Computed values

formula; space group; case; theory; remark; result
reaction Ru(CO)₃(PF₃)(g) + e⁻ → Ru(CO)₂(PF₃)⁻(g) + CO(g); -; -; PBE0-D3(BJ)//ωB97X-D3(BJ); not checked against measurements; E_th (thermochemical, 0 K) -0.16 eV
decomposition of surface-bound HN(CH₃)₂ to surface-bound N(CH₃)₂ and hydrogen adatom on Ru(0001); -; -; non-spin-polarized r²SCAN+rVV10//rev-vdW-DF2; "the same calculation in rev-vdW-DF2 missed its lab check; these minima needn't be the lowest"; "forward activation energy from the local minimum immediately preceding the transition state 1.192 eV; reverse activation energy relative to the adjacent product-side local minimum 0.888 eV"
Y-doped layered hexagonal Al₀.₆₇Sc₀.₃₃N (2.08% of cation sites, layers held flat); -; no applied stress, one SQS realization with cell contents Al₃₁Sc₁₆YN₄₈; DFT (r2SCAN); not checked against measurements; total energy difference with respect to the wurtzite phase 87.9 meV per formula unit
Al(111) (clean surface); -; "Ru atom (in C8H10O2Ru; bonded to 6 C, and to 3 Al of the surface) of the adsorbed product of the step Ru(dmbd)(CO)3 → Ru(dmbd)(CO)2* + CO* (dmbd = 2,3-dimethylbutadiene), areal coverage of 0.91 per square nanometer"; r²SCAN on r²SCAN+rVV10 geometries; the product may have lower forms; "Bader atomic charge q(Ru) in the electronic ground state 0.02 e; Bader charge of Ru with the core hole (hole charge included) -0.19 e; Bader electrons gained by the adsorbate upon core-hole creation (overestimates the charge transfer) 0.79"
an isolated pair of neutral Br and Ir atoms; -; lowest electronic state found, classical scattering by the repulsive part of the potential, by centre-of-mass energy; scalar-relativistic CCSD(T); not checked against measurements; "transport cross section at 100 eV 4.83 Å²; transport cross section at 300 eV 3.20 Å²; transport cross section at 1000 eV 1.82 Å²; transport cross section at 3000 eV 1.01 Å²"
otherwise clean, 2×1-reconstructed (001) face of silicon with rebonded steps of type SB; -; reaction H* + H* → H2(g) (recombinative desorption) at two neighbouring rebonded atoms at a step's foot (Ge-H and Ge-H), periodic surface cell, 4.73 nm²; HSE06-D3(BJ)//r²SCAN+rVV10; "not checked against measurements; a structure isn't fully relaxed; the steps were kept buckled, though a level form with spins is lower in some methods"; "reaction energy with products at infinite separation 1.44 eV; ΔE(ads. products), pre-desorption reaction energy 1.33 eV; energy required to desorb the gaseous product 0.11 eV"
clean (001) face of TiSi₂ in the C54 structure; -; "surface Si atom (bonded to 2 Si and 4 Ti, and to In of the adsorbate; level with the adsorbate-free surface's top heavy atom; one of 2 alike) beside reacted InMe3 (split into C2H6In (on Si and Ti) and CH3 (on Si)), areal coverage of 0.64 per square nanometer"; PBEsol ΔSCF on r²SCAN+rVV10 geometries; "its lab check passed, but had no case like this; the thin slab distorts; the surface is metastable, as it has a lower form; other products may be lower"; "Si 2p3/2 XPS peak position on a Fermi-referenced binding-energy scale calibrated with one measured line 99.23 eV; Si 2p3/2 chemical shift referenced to the substrate's own Si 2p3/2 line 0.08 eV"
ZrGa2; Cmmm; r2SCAN structure, axes a < c < b; r²SCAN + Boltzmann transport with a constant relaxation time; "this method missed its lab check on Hall coefficients for a constant mean free path; a component's sign depends on the scattering that is assumed"; "ordinary R_H (B ∥ a, B → 0, 295 K) -3.50 ×10⁻¹⁰ m³/C; ordinary low-field Hall coefficient R_H for B ∥ b at 295 K (negative for electrons) 2.57 ×10⁻¹⁰ m³/C; ordinary weak-field Hall coefficient at 295 K with the field along the c axis (negative for electron-like carriers) 2.71 ×10⁻¹⁰ m³/C; directionally averaged low-field Hall coefficient R_0 at T = 295 K 0.594 ×10⁻¹⁰ m³/C"
solid Mo(C10H9)(allyl)(CO)2 (C10H9 has SMILES Cc1cc2cccc[c-]2c1); -; crystalline molecular solid, P21/c symmetry, primitive-cell Z = 4; r²SCAN-D4//rev-vdW-DF2; the same calculation in rev-vdW-DF2 missed its lab check on differences between like compounds; "sublimation energy excluding zero-point and thermal contributions 103.8 kJ mol⁻¹; estimated sublimation enthalpy ΔH_sub at 298 K (static ΔE_sub − 2RT) 98.8 kJ mol⁻¹; dispersion component (D4) of the static energy of sublimation 65.4 kJ mol⁻¹"
tetragonal MgF₂; P4₂/mnm, tetragonal; brittle cleavage parallel to the (101) crystallographic plane, rutile structure, cleaved between atomic layers 1.00 Å apart, both surfaces F-terminated; DFT (r2SCAN); -; "number of broken bonds per unit area 15.7 per nm²; elastic stiffness C′_33 (x′_3 along the plane normal) 196 GPa"
alpha-quartz SiO₂; P3₂21, trigonal; Sn_{Si}-C_{O} pair, charge +1, spin 1/2, about C1 symmetry, nucleus: Sn with 2 O at 1.97 to 2.30 Å, part of the defect, 3.03 Å from the atom with the most spin; r²SCAN on HSE06 geometries; "this charge is never the stable one; the isotropic part lacks core polarization"; "isotropic ¹¹⁹Sn hyperfine coupling constant A_iso -44.6 MHz; anisotropic part (A∥ − a)/2 of the ¹¹⁹Sn hyperfine interaction -43.4 MHz"
a 3-atom Al cluster on bare TiN(100); -; lowest form found, unreacted with the surface; DFT-PBEsol; the same calculation in r2SCAN+rVV10 missed its lab check; "energy released per atom when isolated adatoms aggregate into the cluster (positive if exothermic) 0.49 eV; energy required to detach a single atom from the cluster onto the bare surface as an isolated adatom 0.64 eV; energy per metal atom referenced to the bulk phase of the metal 0.51 eV; per-atom atomization energy of the supported cluster, to free atoms and the bare surface 3.30 eV"
adsorbate-free Ge(001)-(2×1); -; "reaction Si2H6(g) → Si2H5* + H* (dissociative adsorption; Si2H5 goes to the Ge atom and H to the Ga atom) at the two atoms of one dimer (bare Ge and bare Ga), periodic surface cell, 2.56 nm²"; transition-state theory on RPBE//r²SCAN+rVV10; r2SCAN+rVV10 missed its lab check on barriers; "log10 of the rate in s⁻¹ per unoccupied site for gas-phase reactant at 1 Torr crossing the barrier at 300 °C -6.0; log10 of the rate in s⁻¹ per unoccupied site for gas-phase reactant at 1 Torr crossing the barrier at 400 °C -4.8; log10 of the rate in s⁻¹ per unoccupied site for gas-phase reactant at 1 Torr crossing the barrier at 500 °C -3.9"
loss of O⁻ from AlOBr on gas-phase electron attachment to leave neutral AlBr; -; -; CCSD(T)//ωB97X-D3(BJ); not checked against measurements; E_th (thermochemical, 0 K) 2.99 eV
gas-phase ion-pair process e⁻ + La(SH)₃ → La(SH)₂⁺ + SH⁻ + e⁻; -; -; PBE0-D3(BJ)//ωB97X-D3(BJ); not checked against measurements; E_th (thermochemical, 0 K) 7.43 eV
Ir at an Ti site in a-Ti₄₂C₁₇N₄₁; -; averaged over the different sites; PBEsol on r²SCAN geometries; "not checked against measurements; a learned potential made the glass"; E_f of the substitutional defect relative to bulk Ir and bulk Ti 4.13 eV
CH₂CHCH₂(ads) on δ-Ni₂Si(100), Ni termination, axes chosen so that b < a < c; -; cell cross-section 1.05 nm^2; rev-vdW-DF2; "the surface itself rearranges; a forced packing, past saturation"; "work function at an adsorbate density of 8.6 nm⁻² 4.37 eV; adsorbate Bader charge, averaged over the adlayer, at 8.6 adsorbates/nm² -0.43 e"
the reaction Mo(CH2CHCHCH2)* → Mo(CH2CHCCH2)* + H* on Mo(110); -; -; rev-vdW-DF2; -; "C-H bond length in the transition state (breaking bond) 1.66 Å; modulus of the imaginary harmonic frequency of the transition structure on a rigid slab 969 cm⁻¹; transition-state net Bader charge of the adsorbate -1.30 e; ZPE difference between transition state and initial state -0.15 eV"
scandium-doped Hf₀.₅Zr₀.₅O₂ in the polar Pca2_1 phase, Sc on 12.5% of cation sites with compensating V_O on 3.12% of O sites; -; (111) thin film under +2% epitaxial strain, equal biaxial, one Hf₁₄Zr₁₄Sc₄O₆₂ SQS supercell, single-domain, Cartesian 1 along the longest lattice vector of the polar cell, 3 along +P with fluorite as the zero of polarization; r²SCAN+rVV10; the polar phase is strongly distorted; elastic constant C33 without internal-strain relaxation 427 GPa
product complex for the gas-phase ligand-exchange reaction WO₂Cl₂ + AlI₃ → WO₂ClI + AlClI₂; -; spin-zero state; ωB97M-V//ωB97X-D3(BJ); not checked against measurements; enthalpy minus the summed enthalpies of the isolated reactants, all at 298 K -113.8 kJ mol⁻¹
the gas-phase dissociation InHEt⁺ → InH + C2H5⁺; -; -; ωB97M-V//ωB97X-D3(BJ); not checked against measurements; dissociation energy at 0 K 2.79 eV
gas-phase DEA channel MoCl₂(OH) + e⁻ → MoCl₂ + OH⁻; -; -; B2GP-PLYP-D3(BJ)//ωB97X-D3(BJ); not checked against measurements; E_th (thermochemical, 0 K) 2.58 eV
hydroxylated m-HfO₂(-111) slab with 2.3 singly coordinated and 2.3 bridge-bonded OH groups per nm² of surface; -; "C atom (in C3H8HfN; bonded to 3 H and C) of the adsorbed product of the step O-H* + (O)2Hf(NEtMe)2* → (O)3Hf(NEtMe)* + HNEtMe (earlier: Hf(NEtMe)4 binds at O-H and loses NEtMe as HNEtMe, then the grafted group loses NEtMe as HNEtMe to another O-H), areal coverage of 0.76 per square nanometer"; r²SCAN ΔSCF on r²SCAN+rVV10 geometries; "its lab check passed, but had no case like this; the product may have lower forms"; C 1s core ionization energy (relative to the vacuum level of the surface with no adsorbate, calibrated using one experimental peak) 290.13 eV
gaseous IrFCl3; -; name: trichlorofluoroiridium; B2GP-PLYP-D3(BJ)//ωB97X-D3(BJ); -; E_el(doublet) − E_el(quartet) 0.49 eV
Ge(111), with one H on each top Ge atom; -; etch step (*Ge)GeHCl2 + HF(g) → *GeH + GeHCl2F(g) (HF breaking the last Ge-Ge back bond), 1.25 nm² cell; HSE06-D3(BJ)//r²SCAN+rVV10; r2SCAN+rVV10 missed its lab check on barriers; "reaction barrier measured from the adsorbed initial state 2.22 eV; transition-state energy relative to the separated reactants 1.98 eV; reverse barrier from the adsorbed products 1.81 eV"
(2×2) phase of fcc-site O on Ir(111) at 1/4 ML coverage; -; "surface Ir atom (bonded to 9 Ir, and to Cl of the adsorbate; 1.2 Å below the adsorbate-free surface's top heavy atom) beside adsorbed atomic Cl, areal coverage of 0.98 per square nanometer"; r²SCAN on r²SCAN+rVV10 geometries; -; "Bader atomic charge q(Ir) in the electronic ground state 0.14 e; Bader charge of Ir with the core hole (hole charge included) -0.04 e"
rhombohedral LaAlO₃; R-3c, rhombohedral; Mg_{Al} defect, charge -1, atom: O with 1 Al at 1.84 Å, 1 Mg at 2.00 Å and 4 La at 2.46 to 2.88 Å, 2.0 Å from the defect; PBEsol ΔSCF on r²SCAN geometries; such values missed their lab check; E_B(O 1s) − E_B(O 1s, perfect crystal) -0.49 eV
electron ionization of gaseous HfCl₃(OH) with neutral loss of HfCl₃ to leave OH⁺ and 2 free electrons; -; -; B2GP-PLYP-D3(BJ)//ωB97X-D3(BJ); not checked against measurements; E_th (thermochemical, 0 K) 18.74 eV
amorphous In-Ga-O with In:Ga = 2:1; -; "O atom (bonded to 3 In and 1 Ga; 3.40 Å from the defect) at interstitial H (charge +1; as a hydroxyl; nearest metals Ga at 2.5 Å, Ga at 2.6 Å, In at 2.7 Å, In at 2.8 Å and In at 2.9 Å)"; HSE06 on r²SCAN geometries; "such values missed their lab check; a learned potential made the glass"; nuclear quadrupole coupling constant C_Q of ¹⁷O -2.73 MHz
the gas-phase dissociative ionization e⁻ + Al(NEtMe)3 → Al(NEtMe)2 + NEtMe⁺ (rearranged) + 2 e⁻; -; -; B2GP-PLYP-D3(BJ)//ωB97X-D3(BJ); not checked against measurements; E_th (thermochemical, 0 K) 9.10 eV
clean Si(100)-p(2×2) with buckled dimers; -; "C atom (in C2H6ClSi; bonded to 3 H and Si; one of 2 alike) of reacted SiMe2Cl2 (split into C2H6ClSi (on Si) and Cl (on Si)), areal coverage of 0.85 per square nanometer"; r²SCAN+rVV10; other products may be lower; "interatomic distance between bonded C and H atoms 1.09 Å; interatomic distance between bonded C and Si atoms 1.86 Å; height h above the top non-H atom of the adsorbate-free slab 2.8 Å"
HfF₄(100) facet; -; reaction Hf* + 4 F* + 4 HBr(g) → Hf vacancy + HfBr4(g) + 4 HF(g) at a top Hf atom (originally bonded to 6 F), 1.52 nm^2 surface supercell; RPBE//r²SCAN+rVV10; r2SCAN+rVV10 missed its lab check on which materials etch; total reaction energy per atom removed 1.74 eV